Relaxed structures from a DFT study of the ligand transfer O* + BF3 → O-BF2* + F*, which hands F to a top Hf atom (originally bonded to 5 O) on bare amorphous HfO2

They can include metastable forms and reference structures, such as a clean host or a free molecule. Learned potentials proposed many of the starting structures, and made any amorphous part.

A slab (BF3H6Hf28O59), relaxed in r2SCAN+rVV10 with the first 49 atoms held:
97
Lattice="11.0452 0 0 -0.3012 10.8186 0 0 0 27.5" pbc="T T F"
H 3.936 6.808 6
O 4.147 7.473 6.655
H 0.503 1.544 7.021
H 2.618 3.776 7.005
O 1.034 0.885 7.479
O 1.971 3.436 7.627
H 6.892 8.544 7.691
O 1.544 9.102 7.869
O 9.528 8.735 8.066
Hf 3.057 7.979 8.209
H 4.377 10.627 8.22
O 2.018 6.307 8.3
O 4.565 9.685 8.312
O 6.901 8.257 8.61
Hf -0.088 9.996 8.559
O 10.165 4.413 8.75
Hf 2.333 1.742 8.914
O 4.261 1.958 8.916
Hf 1.026 4.792 8.981
H 6.879 6.044 8.958
O 9.872 0.572 9.287
O 6.962 5.309 9.578
O 7.571 2.533 9.751
Hf 8.725 8.243 9.782
O 1.72 0.124 9.932
Hf 5.617 9.168 10.042
O 1.548 3.061 10.13
Hf 8.717 4.309 10.109
O 3.958 7.954 10.117
Hf 5.618 2.347 10.356
O 9.403 6.454 10.389
O 10.53 9.066 10.431
O 5.564 0.263 10.567
Hf 8.797 1.012 10.78
O 7.66 9.826 10.836
O 0.983 5.385 10.872
O 5.046 4.194 10.951
O 6.887 7.56 10.973
O 9.74 2.813 11.215
Hf 6.206 5.764 11.69
O 1.466 8.172 11.661
Hf 0.733 10.249 11.7
Hf -0.152 6.857 11.828
Hf 0.517 3.438 11.92
O 7.726 4.499 11.956
O 4.279 2.079 12.061
O 6.846 1.814 12.203
Hf 3.387 7.977 12.179
O 5.192 9.052 12.168
O 9.926 0.162 12.292
O 4.141 6.119 12.335
O 0.966 1.487 12.364
O 2.828 10.201 12.486
Hf 5.113 0.272 12.615
O 10.304 5.044 12.596
Hf 7.389 8.721 12.742
Hf 3.967 3.947 12.756
O 9.422 8.07 12.854
O 2.012 4.11 13.193
O 6.763 6.896 13.413
O 6.668 10.428 13.581
Hf 7.418 3.093 13.664
O 5.724 4.446 13.666
O 0.476 9.89 13.752
O 0.514 6.827 13.881
Hf 10.722 1.018 14.011
O 10.941 3.101 14.22
O 3.066 8.168 14.241
O 8.721 1.639 14.409
O 4.459 0.31 14.491
Hf 10.362 5.111 14.573
O 3.767 2.97 14.684
O 8.375 4.697 14.683
Hf 10.268 8.57 14.803
O 7.944 8.66 14.942
Hf 2.331 10.168 14.892
O 1.514 1.195 15.056
Hf 1.857 3.21 15.139
Hf 7.6 6.544 15.188
O 6.282 2.546 15.251
Hf 1.999 6.808 15.286
Hf 7.646 10.749 15.272
O 9.684 10.438 15.444
O 3.523 5.488 15.461
O 9.598 6.767 15.616
Hf 5.104 4.319 15.753
O 0.933 5.008 15.764
O 1.038 8.493 15.905
Hf 4.927 1.087 16.275
O 6.316 5.768 16.371
O 6.589 0.114 16.645
O 3.108 10.699 16.648
F 2.248 3.017 17.17
O 4.626 2.934 17.274
B 3.524 3.286 18.126
F 3.471 4.63 18.353
F 3.324 2.484 19.179

A slab (BF3H6Hf28O59), relaxed in r2SCAN+rVV10 with the first 49 atoms held:
97
Lattice="11.0452 0 0 -0.3012 10.8186 0 0 0 27.5" pbc="T T F"
H 3.936 6.808 6
O 4.147 7.473 6.655
H 0.503 1.544 7.021
H 2.618 3.776 7.005
O 1.034 0.885 7.479
O 1.971 3.436 7.627
H 6.892 8.544 7.691
O 1.544 9.102 7.869
O 9.528 8.735 8.066
Hf 3.057 7.979 8.209
H 4.377 10.627 8.22
O 2.018 6.307 8.3
O 4.565 9.685 8.312
O 6.901 8.257 8.61
Hf -0.088 9.996 8.559
O 10.165 4.413 8.75
Hf 2.333 1.742 8.914
O 4.261 1.958 8.916
Hf 1.026 4.792 8.981
H 6.879 6.044 8.958
O 9.872 0.572 9.287
O 6.962 5.309 9.578
O 7.571 2.533 9.751
Hf 8.725 8.243 9.782
O 1.72 0.124 9.932
Hf 5.617 9.168 10.042
O 1.548 3.061 10.13
Hf 8.717 4.309 10.109
O 3.958 7.954 10.117
Hf 5.618 2.347 10.356
O 9.403 6.454 10.389
O 10.53 9.066 10.431
O 5.564 0.263 10.567
Hf 8.797 1.012 10.78
O 7.66 9.826 10.836
O 0.983 5.385 10.872
O 5.046 4.194 10.951
O 6.887 7.56 10.973
O 9.74 2.813 11.215
Hf 6.206 5.764 11.69
O 1.466 8.172 11.661
Hf 0.733 10.249 11.7
Hf -0.152 6.857 11.828
Hf 0.517 3.438 11.92
O 7.726 4.499 11.956
O 4.279 2.079 12.061
O 6.846 1.814 12.203
Hf 3.387 7.977 12.179
O 5.192 9.052 12.168
O 9.96 0.194 12.267
O 4.163 6.134 12.324
O 1.004 1.505 12.422
O 10.305 5.04 12.604
O 2.805 10.182 12.558
Hf 5.173 0.302 12.659
Hf 7.389 8.716 12.746
Hf 4.001 3.943 12.763
O 9.407 8.106 12.83
O 2.04 4.119 13.136
O 6.771 6.886 13.408
O 6.718 10.468 13.538
Hf 7.472 3.133 13.607
O 5.757 4.43 13.632
O 0.481 9.945 13.72
O 0.445 6.867 13.919
Hf 10.707 1.061 14.013
O -0.033 3.155 14.253
O 3.093 8.098 14.263
O 8.754 1.677 14.378
O 4.526 0.063 14.551
O 3.796 2.795 14.648
Hf 10.36 5.183 14.594
O 8.372 4.736 14.698
Hf 2.331 10.009 14.71
Hf 10.271 8.563 14.787
O 7.884 8.68 14.941
O 6.306 2.472 15.112
Hf 1.934 3.428 15.102
O 1.45 1.191 15.212
Hf 7.557 6.572 15.211
O 3.367 5.16 15.272
Hf 7.633 10.781 15.263
O 9.662 10.453 15.382
Hf 2.086 6.809 15.53
O 9.56 6.815 15.658
Hf 5.122 4.24 15.756
O 0.905 5.069 15.846
O 1.039 8.636 15.791
Hf 4.969 1.255 16.202
O 6.213 5.809 16.332
O 6.581 0.191 16.638
O 3.088 0.31 16.596
B 1.855 1.022 16.639
F 2.059 2.502 17.024
O 4.796 2.966 17.183
F 2.846 7.128 17.237
F 0.888 0.56 17.454

A slab (BF3H6Hf28O59), relaxed in r2SCAN+rVV10 with the first 49 atoms held:
97
Lattice="11.0452 0 0 -0.3012 10.8186 0 0 0 27.5" pbc="T T F"
H 3.936 6.808 6
O 4.147 7.473 6.655
H 0.503 1.544 7.021
H 2.618 3.776 7.005
O 1.034 0.885 7.479
O 1.971 3.436 7.627
H 6.892 8.544 7.691
O 1.544 9.102 7.869
O 9.528 8.735 8.066
Hf 3.057 7.979 8.209
H 4.377 10.627 8.22
O 2.018 6.307 8.3
O 4.565 9.685 8.312
O 6.901 8.257 8.61
Hf -0.088 9.996 8.559
O 10.165 4.413 8.75
Hf 2.333 1.742 8.914
O 4.261 1.958 8.916
Hf 1.026 4.792 8.981
H 6.879 6.044 8.958
O 9.872 0.572 9.287
O 6.962 5.309 9.578
O 7.571 2.533 9.751
Hf 8.725 8.243 9.782
O 1.72 0.124 9.932
Hf 5.617 9.168 10.042
O 1.548 3.061 10.13
Hf 8.717 4.309 10.109
O 3.958 7.954 10.117
Hf 5.618 2.347 10.356
O 9.403 6.454 10.389
O 10.53 9.066 10.431
O 5.564 0.263 10.567
Hf 8.797 1.012 10.78
O 7.66 9.826 10.836
O 0.983 5.385 10.872
O 5.046 4.194 10.951
O 6.887 7.56 10.973
O 9.74 2.813 11.215
Hf 6.206 5.764 11.69
O 1.466 8.172 11.661
Hf 0.733 10.249 11.7
Hf -0.152 6.857 11.828
Hf 0.517 3.438 11.92
O 7.726 4.499 11.956
O 4.279 2.079 12.061
O 6.846 1.814 12.203
Hf 3.387 7.977 12.179
O 5.192 9.052 12.168
O 9.942 0.192 12.288
O 4.168 6.136 12.317
O 0.991 1.492 12.373
O 10.318 5.047 12.615
O 2.805 10.192 12.557
Hf 5.134 0.292 12.651
Hf 7.39 8.72 12.748
Hf 4.011 3.961 12.756
O 9.416 8.091 12.834
O 2.038 4.084 13.143
O 6.775 6.891 13.414
Hf 7.477 3.13 13.615
O 5.775 4.429 13.631
O 6.679 10.449 13.577
O 0.467 9.934 13.719
O 0.472 6.847 13.941
Hf 10.754 1.051 14.026
O -0.05 3.131 14.198
O 3.077 8.128 14.255
O 8.753 1.663 14.398
O 4.455 0.189 14.556
O 3.837 2.831 14.564
Hf 10.402 5.159 14.608
O 8.404 4.721 14.687
Hf 10.275 8.549 14.798
Hf 2.265 10.081 14.762
O 7.928 8.666 14.943
Hf 1.95 3.286 15.016
O 1.564 1.24 15.113
O 6.326 2.545 15.208
O 3.426 5.233 15.168
Hf 7.582 6.542 15.203
Hf 7.677 10.765 15.264
O 9.7 10.45 15.424
Hf 2.111 6.796 15.482
Hf 5.083 4.259 15.745
O 9.583 6.786 15.67
O 0.967 4.952 15.831
O 1.031 8.641 15.797
Hf 5.018 1.247 16.186
O 6.251 5.77 16.342
O 6.645 0.232 16.648
O 3.08 10.659 16.744
O 4.473 2.939 17.093
F 2.823 7.118 17.222
B 2.735 10.475 18.035
F 1.597 9.946 18.425
F 3.883 0.084 18.972

A slab (BF3H6Hf28O59), relaxed in r2SCAN+rVV10 with the first 49 atoms held:
97
Lattice="11.0452 0 0 -0.3012 10.8186 0 0 0 27.5" pbc="T T F"
H 3.936 6.808 6
O 4.147 7.473 6.655
H 0.503 1.544 7.021
H 2.618 3.776 7.005
O 1.034 0.885 7.479
O 1.971 3.436 7.627
H 6.892 8.544 7.691
O 1.544 9.102 7.869
O 9.528 8.735 8.066
Hf 3.057 7.979 8.209
H 4.377 10.627 8.22
O 2.018 6.307 8.3
O 4.565 9.685 8.312
O 6.901 8.257 8.61
Hf -0.088 9.996 8.559
O 10.165 4.413 8.75
Hf 2.333 1.742 8.914
O 4.261 1.958 8.916
Hf 1.026 4.792 8.981
H 6.879 6.044 8.958
O 9.872 0.572 9.287
O 6.962 5.309 9.578
O 7.571 2.533 9.751
Hf 8.725 8.243 9.782
O 1.72 0.124 9.932
Hf 5.617 9.168 10.042
O 1.548 3.061 10.13
Hf 8.717 4.309 10.109
O 3.958 7.954 10.117
Hf 5.618 2.347 10.356
O 9.403 6.454 10.389
O 10.53 9.066 10.431
O 5.564 0.263 10.567
Hf 8.797 1.012 10.78
O 7.66 9.826 10.836
O 0.983 5.385 10.872
O 5.046 4.194 10.951
O 6.887 7.56 10.973
O 9.74 2.813 11.215
Hf 6.206 5.764 11.69
O 1.466 8.172 11.661
Hf 0.733 10.249 11.7
Hf -0.152 6.857 11.828
Hf 0.517 3.438 11.92
O 7.726 4.499 11.956
O 4.279 2.079 12.061
O 6.846 1.814 12.203
Hf 3.387 7.977 12.179
O 5.192 9.052 12.168
O 9.921 0.175 12.289
O 4.166 6.111 12.32
O 0.965 1.49 12.355
O 2.831 10.194 12.436
Hf 5.085 0.254 12.602
O 10.317 5.047 12.606
Hf 4.004 3.955 12.748
Hf 7.39 8.723 12.737
O 9.412 8.086 12.834
O 2.058 4.021 13.15
O 6.769 6.883 13.411
O 6.692 10.449 13.548
Hf 7.478 3.104 13.633
O 5.755 4.415 13.653
O 0.485 9.936 13.74
O 0.469 6.855 13.928
Hf 10.732 1.038 14.007
O -0.081 3.134 14.194
O 3.076 8.136 14.258
O 8.731 1.656 14.406
O 4.506 0.053 14.505
Hf 10.385 5.168 14.592
O 8.382 4.734 14.678
O 3.837 2.738 14.754
Hf 10.292 8.562 14.787
O 7.92 8.659 14.933
Hf 2.259 10.142 14.965
O 1.496 1.241 15.071
Hf 1.899 3.262 15.051
O 3.443 5.18 15.133
Hf 7.59 6.565 15.194
Hf 7.656 10.742 15.248
O 6.348 2.611 15.295
Hf 2.113 6.8 15.448
O 9.685 10.442 15.424
Hf 5.139 4.282 15.672
O 9.579 6.794 15.661
O 0.953 4.978 15.785
O 1.029 8.61 15.848
Hf 4.916 1.113 16.107
O 6.228 5.791 16.324
O 6.574 0.156 16.586
O 3.325 0.121 16.676
F 2.81 6.946 17.222
F 2.22 3.089 17.33
O 4.548 2.988 17.354
B 3.399 2.923 18.028
F 3.256 2.73 19.308
